{"compound": "Zn substituting for Al at the Σ3 (111)[11̄0] symmetric tilt grain boundary in IrAl with the CsCl structure", "system": "most stable site, one solute atom per 0.62 nm²", "method": "r2SCAN meta-GGA", "d_min(Zn-Ir) at the Zn solute [Å]": 2.78, "d_min(Zn-Al) at the Zn solute [Å]": 3.11, "Bader charge on the Zn solute atom [e]": 0.63, "V_Voronoi of the Zn solute [Å3]": 17.5}